Computed values

| crystal | symmetry | theory | result |
|---|---|---|---|
| manganese nickel arsenide Mn6Ni16As7 | Fm-3m | DFT-r2SCAN | magnetic polarization J 0.84 T; spin polarization P at the Fermi energy -39 % |
| cesium scandium vanadium fluoride CsScVF6 | Imma | r2SCAN+U | magnetic polarization J 0.23 T |
| Y3In4 | Immm | DFT-r2SCAN | magnetic polarization J 0.063 T; spin polarization P at the Fermi energy 27 % |
| magnesium uranium fluoride MgUF6 | Fm-3m | r2SCAN+U | magnetic polarization J 0.16 T |
| intermetallic Ti2W3 | R-3m | DFT-r2SCAN | magnetic polarization J 0.073 T; spin polarization P at the Fermi energy 6 % |
| CMn2ScSi | Cmcm | DFT-r2SCAN | magnetic polarization J 0.60 T; spin polarization P at the Fermi energy -6 % |
| sodium cerium thorium telluride Na2CeThTe4 | P2/m | r2SCAN+rVV10 | magnetic polarization J 0.064 T; spin polarization P at the Fermi energy 51 % |
| Li2Tl3NpF9 | P-3m1 | DFT-r2SCAN | magnetic polarization J 0.15 T |
| lanthanum silver copper fluoride LaAgCu2F8 | I-4 | r2SCAN+U | magnetic polarization J 0.14 T |
| CuH6O6Ra2 | P2_1/c | r2SCAN+U | magnetic polarization J 0.067 T |
| intermetallic Eu5Pd2 | C2/c | DFT-r2SCAN | magnetic polarization J 1.93 T; spin polarization P at the Fermi energy 43 % |
| rubidium potassium platinum oxide RbK2PtO2 | Pnnm | DFT-r2SCAN | magnetic polarization J 0.084 T |
| CaY5Mg6 | Immm | DFT-r2SCAN | magnetic polarization J 0.002 T; spin polarization P at the Fermi energy -4 % |
| Ba7Tl3O2 | Cmmm | DFT-r2SCAN | magnetic polarization J 0.016 T; spin polarization P at the Fermi energy -32 % |
| intermetallic Y7Bi4 | C2/m | r2SCAN+rVV10 | magnetic polarization J 0.16 T; spin polarization P at the Fermi energy 23 % |
| Y6ZnSb2 | P-62m | r2SCAN+rVV10 | magnetic polarization J 0.28 T; spin polarization P at the Fermi energy 34 % |
| strontium bismuth titanium oxide SrBi7Ti6O24 | P1 | DFT-r2SCAN | magnetic polarization J 0.024 T |
| intermetallic TiNbRhAu | P4mm | DFT-r2SCAN | magnetic polarization J 0.11 T; spin polarization P at the Fermi energy 24 % |
| AsN2Np2 | P-3m1 | DFT-r2SCAN | magnetic polarization J 0.67 T; spin polarization P at the Fermi energy 100 % |
| Nb3Fe8Zn | R3m | DFT-r2SCAN | magnetic polarization J 1.14 T; spin polarization P at the Fermi energy 15 % |
| CsO8P2Pu | P-3 | r2SCAN+U | magnetic polarization J 0.17 T |
| sodium cerium telluride NaCe5Te8 | I-4 | r2SCAN+rVV10 | magnetic polarization J 0.026 T |
| intermetallic CaY2Sc | R3m | DFT-r2SCAN | magnetic polarization J 0.017 T; spin polarization P at the Fermi energy -40 % |
| manganese iron boride Mn3FeB4 | Pm | DFT-r2SCAN | magnetic polarization J 1.45 T; spin polarization P at the Fermi energy 7 % |